Computed values

Within HSE06, Cu2Se [Pnnm] is found to have a computed band gap of 0.00 eV. Measurements on Cu2Se (phase not stated) find a band gap of 1.2 eV.